{"formula": "amorphous In-Ga-O with In:Ga = 2:1", "case": "In atom (bonded to 6 O; 3.38 Å from the defect) at an O vacancy holding one H (charge +1; as H on metal; the missing O was bonded to 2 In and 1 Ga; nearest metals Ga at 1.9 Å, In at 2.1 Å, In at 2.2 Å, In at 3.4 Å and In at 3.6 Å)", "xc": "LAK on r2SCAN geometries", "remark": "such values missed their lab check, which had only other elements; a learned potential made the glass; the sign means little, as η is near 1", "quadrupole coupling C_Q of ¹¹⁵In [MHz]": 304}
{"formula": "lone Re adatom on the dehydroxylated, siloxane-reconstructed α-quartz SiO2(0001) surface", "xc": "r2SCAN+rVV10", "remark": "this method missed its lab check on barriers; the search for paths was incomplete; the adatom is metastable, as it's lower once it enters or rearranges the surface", "hopping diffusion barrier in the easiest direction [eV]": 0.036}
{"formula": "zinc-blende GaAs", "sg": "F-43m", "case": "Ga on As's site next to O on As's site, charge +1, atom: O with 3 Ga at 1.98 to 2.01 Å, part of the defect", "xc": "r2SCAN ΔSCF", "remark": "such values missed their lab check; the ground state's spin is unsure; one k-point can split like atoms by about 0.3 eV", "core-level O 1s binding-energy shift (relative to O on As's site at charge +1) [eV]": -0.10, "initial-state part of the O 1s shift (relative to O on As's site at charge +1) [eV]": -0.17, "final-state (screening) part of the O 1s shift (relative to O on As's site at charge +1) [eV]": 0.07}
{"formula": "wurtzite AlN", "sg": "P63mc", "case": "Y on Al's site next to a vacancy of N, charge -1, spin 1, about Cs symmetry, nucleus: Al with 3 N at 1.90 to 1.95 Å, 2.91 Å from the atom with the most spin, mean of 2 alike", "xc": "DD-PBE0 on HSE06 geometries", "remark": "the ground state is unsure; the isotropic part lacks core polarization", "isotropic ²⁷Al hyperfine coupling a [MHz]": 151, "axial ²⁷Al hyperfine coupling b (A∥ = a + 2b) [MHz]": 9.09}
{"formula": "the reaction ZrCp2Cl2* → ZrCpCl2* + (Cp)* on Al-terminated D023-ZrAl3(110)", "xc": "optB88-vdW//rev-vdW-DF2", "remark": "this method puts whole depositions too far uphill", "reaction energy (each species adsorbed separately) [eV]": -0.48}
{"formula": "monoclinic gallium sesquioxide", "case": "Si_Ga–Ca_Ga center, charge +1, spin 1/2, on the Ga site with 4 O at a mean 1.84 Å and the Ga site with 6 O at a mean 2.00 Å, about C1 symmetry, nucleus: Ga with 4 O at 1.83 to 1.87 Å, 4.28 Å from the atom with the most spin", "xc": "DFT-HSE06", "remark": "the isotropic part lacks core polarization", "isotropic ⁶⁹Ga hyperfine coupling a [MHz]": -6.56, "axial ⁶⁹Ga hyperfine coupling b (A∥ = a + 2b) [MHz]": 1.35}
{"formula": "cubic ordered AlSb0.125As0.875", "sg": "F-43m, no. 216", "case": "Na_i defect, ordered alloy", "xc": "r2SCAN with HSE06 band edges + a hydrogenic model with r2SCAN's band mass", "remark": "a lower state may be missing", "transition level above valence band (+1/0) [eV]": 1.62, "transition level below conduction band (+1/0) [eV]": 0.03}
{"formula": "polar Pca2₁ HfO2 with anion-site C at 1.56% and charge-compensating O vacancies at 1.56% of the O sites", "case": "Hf32CO62 cell at its equilibrium lattice parameters", "xc": "r2SCAN+rVV10", "density [g/cm³]": 10.486, "effective polar phonon frequency [cm-1]": 302}
{"formula": "GaN(0001) with θ(Cl) = 3/4 ML, 1 ML being one per top Ga", "case": "one impact of a neutral 50 eV Ar atom, incident along the normal, on a line that passes 1.65 Å from Cl 1.8 Å above the top and 1.91 Å from Cl 1.8 Å above the top, slab at 0 K", "xc": "PBEsol on r2SCAN geometries", "remark": "not checked against measurements; a longer run might end differently; one trajectory, not a mean", "lasting energy change (of the relaxed slab and whatever left it, at rest, over the untouched slab and the free projectile) [eV]": 9.69}
{"formula": "F_1 on W(211)", "xc": "transition-state theory on RPBE with PBEsol's prefactor", "remark": "the same calculation in r2SCAN+rVV10 missed its lab check on barriers", "rate per path of hopping in the easiest direction (25 °C) [s⁻¹]": 1.6e+09, "rate per path of hopping in the easiest direction (100 °C) [s⁻¹]": 8.7e+09, "rate per path of hopping in the easiest direction (250 °C) [s⁻¹]": 5.9e+10, "rate per path of hopping in the easiest direction (400 °C) [s⁻¹]": 1.7e+11}
{"formula": "reaction Rh(C2H4)2(acac)* → Rh(C2H4)2* + acac* on Rh(211) precovered with 4.5 Si per nm²", "case": "1.78 nm² cell, acac: acetylacetonate", "xc": "optB88-vdW//rev-vdW-DF2", "remark": "the same calculation in rev-vdW-DF2 missed its lab check on clean surfaces' barriers", "activation barrier from the adsorbed reactant [eV]": 0.50, "energy of the transition state relative to the gas-phase reactant [eV]": -2.40}
{"formula": "bare tetragonal SrTiO3(001), SrO-ended", "case": "ordered monolayer of the thiol C10H5F17S (R-SH → RS* + H*, R = 1H,1H,2H,2H-perfluorodecyl, H* on a surface anion), 2.2 molecules/nm², 2 per cell", "xc": "rev-vdW-DF2", "remark": "this kind of calculation missed its lab check; such changes were mostly too negative", "change in work function on coating (the step in the vacuum level, with no band bending) [eV]": 1.85}
{"formula": "wurtzite ZnO", "sg": "P63mc", "case": "S on O's site next to a vacancy of Zn, charge -2, Cs symmetry, local vibrational mode: the 3rd highest of 4 found about its light atoms, mainly a stretch of Zn-S, in a phonon gap", "xc": "PBEsol at r2SCAN's lattice", "remark": "its lab check passed, but had no case like this", "harmonic wavenumber [cm-1]": 314}
{"formula": "GeSe in non-crystalline form", "case": "reaction Ge-Se + H2O → Ge-OH + H-Se of one molecule with one Ge-Se bond, at one 2.37 Å bond picked as typical, with the attacked Ge bonded to 2 Se and 2 Ge, and the leaving Se to 2 Ge at an angle of 107° to the bond, before the molecule comes", "xc": "r2SCAN+rVV10", "remark": "a learned potential made the glass", "Bader charge of the attacked Ge [e]": 0.53, "Bader charge of the leaving Se [e]": -0.63}
{"formula": "ordered Hf0.5Zr0.5O2", "sg": "Cmmm, no. 65", "case": "Rh_Hf defect", "xc": "DD-RSH-CAM", "remark": "less sure for a partly filled d or f shell", "transition level above valence band (0/-1) [eV]": 2.19, "transition level below conduction band (0/-1) [eV]": 4.33, "transition level above valence band (-1/-2) [eV]": 4.36, "transition level below conduction band (-1/-2) [eV]": 2.16, "transition level above valence band (-2/-3) [eV]": 4.95, "transition level below conduction band (-2/-3) [eV]": 1.57}
{"formula": "reaction NH2* → NH* + H* on Ru/Si-terminated CsCl-type RuSi(110) precovered with 14.4 Si per nm²", "case": "0.97 nm² surface supercell", "xc": "RPBE//rev-vdW-DF2", "remark": "not checked against measurements; the surface itself rearranges", "reaction energy (each species adsorbed separately) [eV]": -0.09}